First-principles data

tetragonal La₂Ni₄GaSi₃ [No. 99] was studied in r2SCAN, where its net moment equals 0.0 μB per atom.
Within DD-RSH-CAM with spin-orbit coupling, monoclinic Cu₂GaAlSe₂S₂ [No. 5] is found to have a calculated band gap of 2.8 eV.
Within HSE06, 2H-carborundum [No. 186] is found to have an energy of formation of -0.3 eV per atom. In experiments on SiC (cubic, beta, F-43m), the formation enthalpy is -65.3 kJ/mol (298.15 K).
rhombohedral CaPdF₆ [No. 148] was studied in r2SCAN+rVV10, where its shear modulus equals 16 GPa and its Young's modulus equals 42 GPa.
Within HSE06, AgCuAl2S4 [I-42m] is found to have a calculated band gap of 2.6 eV.
Within HSEsol, monoclinic In₁₅GaTe₈S₁₆ [No. 8] is found to have a calculated band gap of 2.5 eV.
V_{N} (q = 0) in rhombohedral Sc₂In₂N [No. 166] (N-rich growth conditions) was studied in r2SCAN, where its defect formation energy equals 4.9 eV.
Gd2Hg [P63/mmc] was studied in r2SCAN+rVV10, where its volume equals 27 Å³ per atom.
triclinic Bi₇In₉O₂₄ [No. 1] (without spin polarization) was studied in r2SCANh, where its volume equals 14 Å³ per atom.
The (110) surface plane of monoclinic Cs₃BP₂ [No. 15] was studied in r2SCAN, where its surface energy equals 0.2 J/m².
Within r2SCAN+rVV10, tetragonal Zn₂SiTe₄ [No. 121] is found to have a binding energy of a hydrogen-like donor of 73.9 meV, an orbital radius of a hydrogen-like donor of 9.4 Å and a static permittivity that screens a point charge of 10.4.
Within HSE06, tetragonal Cs₃Ta(O₂)₄ (cesium tetraperoxotantalate(V)) [No. 121] is found to have a calculated least direct gap of 5.63 eV.
monoclinic NaZn(SO₄)F [No. 15] was studied in r2SCAN+U, where its bulk modulus equals 71 GPa.
The (310) surface of Li4Ag4In [I4/mmm] was studied in r2SCAN, where its surface energy equals 0.8 J/m².
The (010) surface plane of monoclinic ZnIn₂GeN₄ [No. 7] was studied in r2SCAN+rVV10, where its ionization potential equals 5.3 eV.
Within r2SCAN+rVV10, monoclinic Cu₂ZnSiTe₃S [No. 8] is found to have an energy of formation of -0.3 eV per atom.
trigonal Ge₂As₂Se₅ [No. 164] was studied in HSE06, where its calculated least direct gap equals 0.74 eV.
Interstitial S in AgCuHgSiSe4 [I-4] was studied in r2SCAN, against HSE06's band edges, where its defect's donor level, below the conduction-band bottom equals 0.68 eV and its defect's deepest level, from the nearer band edge equals 0.16 eV.
Within PBEsol, tetragonal Zr₄NiP [No. 124] is found to have a bulk modulus of 137 GPa.
orthorhombic GeSeS [No. 24] was studied in r2SCAN, where its density equals 3.87 g/cm³, its energy above competing phases equals 10 meV/atom and its cohesive energy equals 3.46 eV/atom. In experiments on GeSeS (β), the density is 3.6 g/cm³ (after shock compression).
Within r2SCAN+rVV10, Rb4BeP2 [R-3m] is found to have an energy of formation of -0.5 eV per atom.
The (010) surface of VPd5 [Cmmm] was studied in r2SCAN, where its adsorption energy of whole H2O in r2SCAN equals -0.34 eV.
Ni on Ga's site in AgGaTeS [Cc] was studied in the study of a defect (r2SCAN+rVV10, along one configuration coordinate), where its width of the defect's emission band at half its height, at 300 K equals 0.22 eV and its defect's Huang-Rhys factor equals 6.5.
Within HSE06, Bi2W2O9 [Pbcn] is found to have a calculated least direct gap of 3.64 eV and a calculated band gap with spin-orbit coupling of 3.51 eV. When Bi2W2O9 (aurivillius-like) is measured, the band gap is 3.0 eV.
trigonal Sc₃Cu₂Ga [No. 164] was studied in r2SCAN+rVV10, where its net moment equals 0.0 μB per atom.
Within r2SCAN, the (101) surface plane of tetragonal Pt₅GeP [No. 123] is found to have a surface energy of 0.9 J/m².
stibnite Sb2S3 [Pnma] was studied in DD-r2SCANH with spin-orbit coupling, where its calculated band gap equals 1.8 eV. As measured, it has a band gap of 1.72 eV (orthorhombic, 298 K, direct).
Within r2SCAN, rhombohedral Sr₄PtO₆ [No. 167] is found to have an electronic permittivity by r2SCAN of 4.25.
Within r2SCAN, rhombohedral Bi₈Te₃ [No. 166] is found to have an energy of the cheapest swap of two unlike atoms of 0.14 eV.
Within r2SCAN, rhombohedral ZrTi₆Sn₄ [No. 166] is found to have a shear modulus of 48 GPa and a Young's modulus of 127 GPa.
Within the study of a defect (r2SCAN, against HSE06's band edges), Liᵢ in monoclinic Cu₂HgGeSe₂S₂ [No. 5] is found to have a defect's formation energy in mid-gap, under the growth that favours it of 0.63 eV and an interstitial's formation energy in mid-gap, from its element of -1.39 eV.
Within HSE06, monoclinic Bi₄O₃(BO₃)₂ [No. 14] is found to have a calculated band gap of 4.0 eV. When it is measured, the band gap is 3.02 eV.